DFT results

At the r2SCAN+D4 level, the (001) surface of Sb₂OS₂ (antimony oxysulfide) (space group P4/nmm) shows an ionization potential of 4.56 eV.

According to DFT (r2SCAN), the (130) surface of KNd₂CuS₄ (potassium neodymium copper sulfide) (space group Cmcm) (remark: 4f levels left out) has an ionization potential of 4.34 eV.